Simulation summary

According to rev-vdW-DF2//r²SCAN+rVV10, the reaction N2H4 → NHNH2* + H* (dissociative adsorption) on bare Si(100), with buckled dimers (p(2×2)) (1.18 nm² cell) (remark: r2SCAN+rVV10 missed its lab check on barriers) has an activation barrier (from the adsorbed state) of 0.74 eV, a transition-state energy (relative to the separated reactants) of -0.94 eV and a reverse barrier of 1.05 eV.
At the HSE06-D3(BJ)//r²SCAN+rVV10 with a ωB97M-V cluster correction level, the etch step (*O)3SiF + Cl2(g) → (*O)2SiClF + *OCl (Cl2 breaking the Si-O back bond) on amorphous SiO2 with 4.1 OH per nm² (at the Si that starts bonded to F at 1.58, O at 1.60, O at 1.61 and O at 1.63 Å, whose 1.63 Å bond breaks, 1.45 nm² cell) (remark: r2SCAN+rVV10 missed its lab check on barriers; a lower path may exist; one patch of a glass that a learned potential made; one site of one small amorphous model; the reference surface relaxed to a lower form; the surface is metastable, as it has a lower form) shows an activation barrier (from the adsorbed state) of 3.83 eV, a transition-state energy (relative to the separated reactants) of 3.38 eV, a reverse barrier of 2.72 eV and an overall barrier (largest rise from any state to a later one) of 3.83 eV.